Simulation summary

Formula & System & Method & Remark & Result \\
\hline
amorphous InGaZnO$_{4}$ surface carrying 6.9 × 10¹⁴ OH/cm² & band of the symmetric Si-Cl stretch of Cl bonded to Si (mixed with the Si-Si stretch of Si bonded to three Cl and Si; the highest in wavenumber of 3 such; one mode per cell) at the reacting site before the step O-H* + O-Si(SiCl3)Cl2* → (O)2Si(SiCl3)Cl* + HCl (earlier: Si2Cl6 binds at O-H and loses Cl as HCl; SiCl3 = trichlorosilyl), simulation cell of 1.2 nm² & r2SCAN+rVV10 & one small patch, and a learned potential made the glass & avg. bond length (stretching bonds) 2.053 angstrom; Cartesian harmonic force constant k coupling the two atoms along their bond 14.1 eV/Å²; contribution of the assigned motion to the band 46 % \\
Si(001)-2×1 with adsorbed H on all spectator sites & band of the antisymmetric C-H stretch of CH3 bonded to Si (2 modes per cell) at the reacting site after the step SiH3CH3(g) → SiH3* + CH3* (at the two atoms of one dimer (bare Si and bare Ge)), simulation cell of 2.4 nm² & DFT (PBEsol) & the product may have lower forms & avg. bond length (stretching bonds) 1.103 angstrom \\
(101) surface of α-cristobalite SiO$_{2}$ with 4.9 Q³ silanols/nm² & band of the O-H stretch of hydrogen-bonded OH bonded to Si (one mode per cell) at the reacting site after the step In-O-H* + HfCl4 → In-O-HfCl3* + HCl (earlier: InMe3 binds at O-H and loses Me as CH4, then H2O replaces the grafted group's Me with OH, releasing CH4 (twice)), simulation cell of 1.6 nm² & DFT (PBEsol) & another conformer than in r2SCAN+rVV10; the product may have lower forms & avg. bond length (stretching bonds) 1.015 angstrom \\
(10$\bar{1}$0) surface of AlN with one OH group bonded to each outermost aluminum and one hydrogen atom to each outermost nitrogen & band of the antisymmetric Hf-N stretch of N bonded to two C and Hf (mixed with the rock of CH3 bonded to N; skeletal bend at N bonded to two C and Hf; 2 modes per cell) at the reacting site after the step O-H* + Hf(NMe2)4 → O-Hf(NMe2)3* + HNMe2, simulation cell of 0.9 nm² & rev-vdW-DF2 & the product may have lower forms & avg. bond length (stretching bonds) 2.079 angstrom \\
H-passivated Si$_{0.5}$Ge$_{0.5}$(100)-2×1 surface with one H atom per dimer atom & band of the antisymmetric C-H stretch of CH2 bonded to C and N (one mode per cell) at the reacting site after the step Si-H* + Hf(NEtMe)4 → Si-Hf(NEtMe)3* + HNEtMe, simulation cell of 1.2 nm² & DFT (PBEsol) & one random arrangement of the alloy; the product may have lower forms & avg. bond length (stretching bonds) 1.116 angstrom \\
β-Si$_{3}$N$_{4}$(0001) with NH$_{2}$ and NH coverages of 6.0 and 6.0 nm⁻² & band of the symmetric C-H stretch of CH2 bonded to C and Ru (2 modes per cell) at the reacting site after the step Ru(dmbd)(CO)3 → Ru(dmbd)(CO)2* + CO (dmbd = 2,3-dimethylbutadiene), simulation cell of 1.5 nm² & r2SCAN+rVV10 & the product may have lower forms & avg. bond length (stretching bonds) 1.087 angstrom; Cartesian harmonic force constant k coupling the two atoms along their bond 31.6 eV/Å² \\
hydroxylated m-HfO$_{2}$($\bar{1}$11) with 2.3 terminal and 2.3 bridging OH groups per nm² & band of the O-H stretch of hydrogen-bonded OH bonded to two Hf (2 modes per cell) at the reacting site before the step O-H* + SiCl4 → O-SiCl3* + HCl, simulation cell of 1.3 nm² & r2SCAN+rVV10 & - & avg. bond length (stretching bonds) 0.997 angstrom; Cartesian harmonic force constant k coupling the two atoms along their bond 34.0 eV/Å²; length of the H···O hydrogen bond 1.73 angstrom \\
clean Ru(0001) surface & band of the C-H stretch of CH bonded to two C and two Ru (one mode per cell) at the reacting site before the step C5H5* → C5H4* + H* (earlier: Cp is adsorbed alone), simulation cell of 1.0 nm² & r2SCAN+rVV10 & - & avg. bond length (stretching bonds) 1.088 angstrom; Cartesian harmonic force constant k coupling the two atoms along their bond 31.7 eV/Å² \\
clean Rh(111) surface & band of the antisymmetric Mo-F stretch of F bonded to Mo and Rh (the lower in wavenumber of 2 such; one mode per cell) at the reacting site after the step MoF6 → MoF5* + F*, simulation cell of 1.0 nm² & r2SCAN+rVV10 & the product may have lower forms & avg. bond length (stretching bonds) 2.021 angstrom; Cartesian harmonic force constant k coupling the two atoms along their bond 7.4 eV/Å² \\
hydroxylated hexagonal La2O3(0001), with 10.0 OH per nm² & band of the O-H stretch of weakly hydrogen-bonded OH bonded to three La (one mode per cell) at the reacting site after the step O-H* + O-HfCl3* → (O)2HfCl2* + HCl (earlier: HfCl4 binds at O-H and loses Cl as HCl), 1.2 nm² cell & r2SCAN+rVV10 & one of several forms of this termination; the product may have lower forms & avg. bond length (stretching bonds) 0.963 angstrom; Cartesian harmonic force constant k coupling the two atoms along their bond 48.9 eV/Å²; length of the H···O hydrogen bond 2.28 angstrom \\
Ir(111) surface with a (2×2) overlayer of O in fcc hollows at 0.25 ML coverage & band of the C-C stretch of CH bonded to two C and Ru (mixed with the bend of CH bonded to two C and Ru; the higher in wavenumber of 2 such; 4 modes per cell) at the reacting site after the step RuCp2 → C10H9Ru* + H* (RuCp2 dissociates at a C-H bond of a ring), simulation cell of 1.0 nm² & DFT (PBEsol) & the product may have lower forms & avg. bond length (stretching bonds) 1.430 angstrom \\
bare β-Ga2O3(010) & band of the Mo-O stretch of O bonded to two Ga and Mo (mixed with the Ga-O stretch of O bonded to two Ga and Mo; skeletal bend at Ga bonded to five O; one mode per cell) at the reacting site after the step MoO2Cl2 → MoO2Cl* + Cl*, 1.4 nm² cell & DFT (PBEsol) & other bonds also changed, which the equation doesn't show; the product may have lower forms & avg. bond length (stretching bonds) 1.941 angstrom \\
clean Mo(110) surface & band of the symmetric Mo-Si stretch of SiH bonded to four Mo (one mode per cell) at the reacting site after the step SiH2Cl* → SiH2* + Cl* (earlier: SiH2Cl2 dissociates at its bond to Cl), simulation cell of 1.1 nm² & r2SCAN+rVV10 & the product may have lower forms & avg. bond length (stretching bonds) 2.604 angstrom; Cartesian harmonic force constant k coupling the two atoms along their bond 4.8 eV/Å² \\
hydroxylated (0001) surface of α-Al$_{2}$O$_{3}$ at a bridging OH coverage of 15.3 nm⁻² & band of the antisymmetric C-H stretch of CH3 bonded to O (4 modes per cell) at the reacting site after the step O-H* + SiPh(OMe)3 → O-SiPh(OMe)2* + MeOH, simulation cell of 1.4 nm² & r2SCAN+rVV10 & the product may have lower forms & avg. bond length (stretching bonds) 1.094 angstrom; Cartesian harmonic force constant k coupling the two atoms along their bond 29.5 eV/Å² \\